DFT results

compound	symmetry	case	functional	remark	result
single silicon atom adsorbed on the Rh/Si-terminated (101) face of RhSi in the MnP structure	-	top atoms shifted to the lowest form found in the cut's own cell	DFT (r2SCAN)	not checked against measurements	effective formation energy (against the bulk, stoichiometric crystal at 300 °C) 1.00 eV
Zr(NMe2)4 adsorbed on hydroxylated α-Al2O3(0001), with 15.3 bridging OH per nm²	-	coverage 0.73 per nm², intact	r²SCAN+rVV10	-	net Bader charge on the adsorbate 0.12 e; vacuum level shift on adsorption 0.30 eV
InGaZnO4 with an amorphous structure	-	Zn atom (bonded to 5 O; 3.54 Å from the defect) at an O vacancy holding one H (charge +1; as H on metal; the missing O was bonded to 1 In, 2 Ga and 1 Zn; nearest metals Ga at 1.9 Å, Zn at 2.1 Å, In at 2.3 Å, Ga at 2.5 Å and Ga at 2.9 Å)	LAK on r²SCAN geometries	such values missed their lab check; a learned potential made the glass	quadrupole coupling C_Q of ⁶⁷Zn -17.2 MHz
Cl substituting for Al at the metastable form of the coincidence interface of Al-terminated θ-CuAl2(001) with Ta-terminated WC-type TaN(0001)	-	one solute atom per 1.08 nm², matched at 3:15 surface cells, rotated by 15°, TaN strained by 0.1% and -3.7%	RPBE	the same calculation in r2SCAN missed its lab check; an idealized interface, with no sites tried inside the TaN; the clean interface may be only metastable; the fracture surfaces are metastable; the conductor would break within itself first	Rice-Wang change in the work of separation per solute atom (negative if embrittling) (solute on the TaN fracture surface) -4.09 eV
gaseous Rh(NH2)⁻	-	doublet, anion of: amidorhodium	ωB97X-D3(BJ)	-	Rh-N distance 2.000 Å
zircon-type ZrSiO4	-	oxygen–silicon divacancy, charge -2	DFT (r2SCAN)	such values missed their lab check	initial-state O 1s binding-energy shift from the perfect crystal (one atom 2.0 Å from the defect's centre) -1.64 eV; initial-state O 1s binding-energy shift from the perfect crystal (mean over 2 atoms 2.2 Å from the defect's centre) -2.16 eV; initial-state O 1s binding-energy shift from the perfect crystal (mean over 2 atoms 3.0 Å from the defect's centre) -0.47 eV; initial-state O 1s binding-energy shift from the perfect crystal (mean over 3 atoms 3.1 Å from the defect's centre) -0.14 eV; initial-state Si 2p binding-energy shift from the perfect crystal (one atom 3.4 Å from the defect's centre) -0.36 eV; initial-state O 1s binding-energy shift from the perfect crystal (one atom 3.5 Å from the defect's centre) -0.60 eV
GaAl7N8	Cm	Ta on Al's site, an ordered alloy, on the 4b site with 4 N neighbours at a mean 1.89 Å	DD-RSH-CAM	-	highest stable charge 2 e
amorphous In-Ga-Zn-O (In:Ga:Zn = 1:2:1)	-	In atom (neighbours O at 2.08, 2.14, 2.26 and 2.32 Å; H at 2.01 Å; nearest metal Ga at 2.96 Å; 2.01 Å from the defect) at an O vacancy holding one H (charge 0; as H on metal; the missing O was bonded to 1 In, 1 Ga and 1 Zn; nearest metals Ga at 1.8 Å, In at 2.1 Å, Zn at 2.5 Å, Ga at 2.9 Å and Zn at 3.1 Å)	DFT (r2SCAN)	not checked against measurements; a learned potential made the glass; it may ionize in a larger cell; this method's Ga and In couplings were 30 to 70% too small in two measured radicals; the isotropic part lacks core polarization; this form is never the stable one in HSE06	isotropic ¹¹⁵In hyperfine coupling 2118 MHz; principal ¹¹⁵In hyperfine value (smallest in size) 2072 MHz; principal ¹¹⁵In hyperfine value (middle in size) 2075 MHz; principal ¹¹⁵In hyperfine value (largest in size) 2208 MHz
clean Pt(111)	-	Ru atom (in C5H5Ru; bonded to 5 C, and to 4 Pt of the surface) of the adsorbed product of the step RuCp2 → Ru(C5H5)* + C5H5*, coverage 0.94 per nm²	r²SCAN ΔSCF on r²SCAN+rVV10 geometries	not checked against measurements; the program warned about the relaxation's electronic state; the product may have lower forms; less sure for a transition metal in a compound	core-level Ru 3d5/2 binding-energy shift (relative to Ru bonded to 10 C in gaseous RuCp2, after adding the adsorbate-free surface's work function) -0.30 eV; initial-state part of the Ru 3d5/2 shift (relative to Ru bonded to 10 C in gaseous RuCp2, after adding the adsorbate-free surface's work function) 2.77 eV; final-state (screening) part of the Ru 3d5/2 shift (relative to Ru bonded to 10 C in gaseous RuCp2, after adding the adsorbate-free surface's work function) -3.07 eV
perovskite-phase LaScO3	-	(110) film at +2% biaxial strain, space group Pnma	r²SCAN+rVV10	not checked against measurements	effective coordination number of Sc 6; largest displacement of Sc from its ideal site 0.00 Å; largest displacement of O from its ideal site 0.58 Å
B2H6/fluorinated m-HfO2(-111) (18.3 F nm⁻²)	-	coverage 0.76 per nm², intact	HSE06-D3//r²SCAN+rVV10	not checked against measurements; the surface is metastable, as it has a lower form	adsorption energy (negative if bound) -0.41 eV
amorphous In-Ga-Zn-O (In:Ga:Zn = 2:1:3)	-	Zn atom (bonded to 4 O; 3.36 Å from the defect) at interstitial H (charge -1; as H on metal; nearest metals In at 1.7 Å, Ga at 2.6 Å, Zn at 2.7 Å, Ga at 2.8 Å and Zn at 3.1 Å)	LAK on r²SCAN geometries	such values missed their lab check; a learned potential made the glass; usually not the lowest form at this charge; includes a lasting rearrangement of the glass; the sign means little, as η is near 1	quadrupole coupling C_Q of ⁶⁷Zn -22.0 MHz
pair of neutral Be and Y atoms in vacuum	-	lowest electronic state found, spin-unrestricted	scalar-relativistic r²SCAN	-	net number of unpaired spins (0.8 Å apart) 1; net number of unpaired spins (0.9 Å apart) 1; net number of unpaired spins (1 Å apart) 1; net number of unpaired spins (1.1 Å apart) 1; net number of unpaired spins (1.2 Å apart) 1; net number of unpaired spins (1.3 Å apart) 1
Al0.67Sc0.33N in the flat-layer P6_3/mmc-type hexagonal structure (planarity imposed), 12.5% of cation sites occupied by In	-	stress-free, one quasi-random Al26Sc16In6N48 cell	DFT (LDA)	not checked against measurements	energy relative to the wurtzite phase 70.5 meV per formula unit
formation of [Cu(C3H5NO2S)(H2O)]⁻ from [Cu(H2O)4]⁺ and C3H5NO2S²⁻ in aqueous solution with release of 3 H2O	-	ligand, in any protonation state: L-cysteinate	DLPNO-CCSD(T)/CBS//B3LYP-D4 plus ωB97M-V/SMD solvation with no outer waters	the same calculation in ωB97M-V/SMD missed its lab check; the method's mean absolute error on like measurements is 9.5 log units	log10 of the binding constant at 25 °C 26.5
wz-AlN:Ca,Si with 8.33% Ca and 8.33% Si as percentages of all cation sites	-	(0001) film at +3% biaxial strain, one quasi-random Al40Ca4Si4N48 cell	DFT (LDA)	not checked against measurements	lattice constant a 3.217 Å; lattice constant c 4.882 Å
zircon-type hafnium(IV) silicate	-	As atom occupying a Si lattice site	G0W0@r²SCAN + r²SCAN relaxation energies	the host's gap may be too narrow; not converged with the cell's size; not checked against measurements	transition level above valence band (+1/-1) 4.87 eV
OH-terminated amorphous SiO2 (4.1 OH/nm²)	-	reaction O-H* + (O)2Si(SiCl3)Cl* → (O)3Si(SiCl3)* + HCl (later ligand exchange; following O-H* + Si2Cl6 → O-Si(SiCl3)Cl2* + HCl and then O-H* + O-Si(SiCl3)Cl2* → (O)2Si(SiCl3)Cl* + HCl; the grafted Si is bonded to two O of the surface; SiCl3 = trichlorosilyl), 1.45 nm² cell	r²SCAN+rVV10	may be largely strain; one patch of a glass that a learned potential made	zero-point correction to the reaction energy (to the separated products) -0.14 eV
amorphous In-Ga-Zn-O (In:Ga:Zn = 1:3:2)	-	Ga atom (bonded to 4 O; 3.45 Å from the defect) at an O vacancy holding one H (charge +1; as H on metal; the missing O was bonded to 3 Ga; nearest metals Ga at 1.7 Å, Ga at 2.0 Å, Ga at 2.2 Å, Ga at 3.5 Å and Ga at 3.5 Å)	LAK on r²SCAN geometries	such values missed their lab check; a learned potential made the glass	quadrupole coupling C_Q of ⁷¹Ga -7.6 MHz
amorphous In-Ga-Zn-O (In:Ga:Zn = 1:1:4)	-	O atom (bonded to 2 In and 2 Zn; 3.17 Å from the defect) at an O vacancy holding one H (charge +1; as H on metal; the missing O was bonded to 1 In and 2 Zn; nearest metals Zn at 1.8 Å, In at 2.0 Å, Zn at 3.0 Å, Zn at 3.1 Å and Ga at 3.1 Å)	DFT (r2SCAN)	such values missed their lab check; a learned potential made the glass	quadrupole coupling C_Q of ¹⁷O 2.36 MHz; field-gradient asymmetry η 0.64
bare TiN(100) vs. a-SiO2, σ(OH) = 4.1 nm⁻²	-	initial uptake of dicarbonyl(methylcyclopentadienyl)(nitrosyl)molybdenum after the inhibitor acetylacetone (enol) (100 Pa; a layer with a one-molecule gap in each cell wherever it stays), precursor at 10 Pa	transition-state theory on rev-vdW-DF2//r²SCAN+rVV10 (no better than guessing on published processes)	this method missed its lab check on sticking probabilities; first steps on ideal surfaces, not a film's selectivity; one patch of a glass that a learned potential made; the slab has a lower form; this approach missed its lab check on selectivity; uptake on TiN(100) is rough	log10 of the uptake rate on TiN(100) over that on SiO2 (150 °C) 4.1; log10 of the uptake rate on TiN(100) over that on SiO2 (250 °C) 3.0; log10 of the uptake rate on TiN(100) over that on SiO2 (350 °C) 2.2
gold	Fm-3m	H in an interstitial position, in the lowest form on its migration path	DFT (r2SCAN)	the same calculation in PBEsol missed its lab check	relaxation volume 4.7 Å³
homoepitaxial Ag adatom on Ag(111) under 3% biaxial compressive strain	-	-	transition-state theory on r²SCAN+rVV10	not checked against measurements; only a scale, as the barrier is under 3 kT	rate per path of hopping in the easiest direction (25 °C) 2.4e+11 s⁻¹; rate per path of hopping in the easiest direction (100 °C) 3.3e+11 s⁻¹; rate per path of hopping in the easiest direction (250 °C) 4.8e+11 s⁻¹; rate per path of hopping in the easiest direction (400 °C) 6e+11 s⁻¹
silicon at the Σ5 (210)[001] symmetric tilt grain boundary in fcc rhodium	-	one solute atom per 0.81 nm²	RPBE	only its sign in r2SCAN was checked against measurements	Rice-Wang change in the work of separation per solute atom (negative if embrittling) (solute at its most stable site on either fracture surface) -0.14 eV
free-standing (110) slab of polar orthorhombic (Pca21) ZrO2 with 7 cation layers	-	polar axis c, bare	r²SCAN on r²SCAN+rVV10 geometries	not checked against measurements	surface energy (mean of both faces) 1.72 J/m²; energy relative to the bulk monoclinic (P21/c) phase 620.8 meV per cation; energy of the crystal that it was cut from relative to the bulk monoclinic (P21/c) phase 50.0 meV per cation; magnitude of the difference between its faces' vacuum levels 0.16 eV
product complex of the gas-phase ligand exchange Rh(acac)(cod) + BH3 → RhH(cod) + BH2OC(CH3)(CHC(CH3)(O))	-	singlet; acac: acetylacetonate, cod: 1,5-cyclooctadiene	ωB97X-D3(BJ)	-	Rh-O distance (bond that the reaction breaks) 2.79 Å; Rh-O Mayer bond order (bond that the reaction breaks) 0.00; B-H distance (bond that the reaction breaks) 2.99 Å; B-H Mayer bond order (bond that the reaction breaks) 0.00; Rh-H distance (bond that the reaction forms) 1.55 Å; Rh-H Mayer bond order (bond that the reaction forms) 0.82
molybdenum thermal ALD on the Mo(321) surface by alternating MoCl5 and N2H4 pulses	-	doses: 10 Pa for 2 s then 100 Pa for 10 s, with 5 s purges	a mean-field microkinetic model on rev-vdW-DF2 (worse than guessing on published processes)	this model missed its lab check; every site acts as a step edge in the model; saturation is unsure, as dense layers rebuild the surface; no growth of Mo; that may be false, as this functional puts deposition too far uphill	net Mo growth per cycle (400 °C) -0.039 atoms/nm²
amorphous InGaO_x (In/Ga = 1/1)	-	In atom (neighbours O at 2.10, 2.12, 2.18, 2.19, 2.24 and 2.28 Å; nearest metal Ga at 3.21 Å), defect-free, quenched sample 1	DFT (r2SCAN)	not checked against measurements; a learned potential made the glass	initial-state In 1s binding-energy shift (relative to its element's mean in the defect-free film) -0.28 eV
phosphosilicate glass with one P to eight Si (modelled as Si32P4O74)	-	one Ne atom, at one cell's lowest site, centred 2.95 Å from the nearest atom of the undisturbed glass, closest contact Ne to O 2.96 Å	rev-vdW-DF2 on r²SCAN+rVV10 geometries	not checked against measurements; the glass is a bond-switching model	solution energy (from the free gas, negative if bound) -0.09 eV
rutile TiO2	-	(101) film at +0.5% biaxial strain, space group P1, the ideal rutile cell's axes	DFT (PBEsol)	the same calculation in PBEsol on the r2SCAN+rVV10 structure missed its lab check; its symmetry isn't settled	optical permittivity along a 7.17; optical permittivity along b 7.19; optical permittivity along c 8.76
hafnium monosilicide	Pnma	(210)-oriented surface, outer planes as cut: Si2/Hf2/Hf2/Si2 at depths of 0.0/0.2/0.7/0.8 Å, axes: 6.9 × 3.8 × 5.2 Å	optB88-vdW//rev-vdW-DF2	not checked against measurements	surface energy 1.62 J/m²
AlRe2	I4/mmm	0.2 at.% excess Re	r²SCAN + transition-state theory with r²SCAN vibrations	this method missed its lab check on diffusion in compounds; a lower path may exist	Arrhenius activation energy at 300 °C of the net-transport (not tracer) diffusivity of Al (in the basal plane) 5.20 eV; log10 of the net-transport (not tracer) diffusivity of Al in cm²/s at 100 °C (in the basal plane) -72.9; log10 of the net-transport (not tracer) diffusivity of Al in cm²/s at 300 °C (in the basal plane) -48.4; log10 of the net-transport (not tracer) diffusivity of Al in cm²/s at 400 °C (in the basal plane) -41.6; prefactor of the net-transport (not tracer) diffusivity of Al (in the basal plane) 0.002 cm²/s; activation volume of the net-transport (not tracer) diffusivity of Al (in the basal plane) 1.23 atomic volumes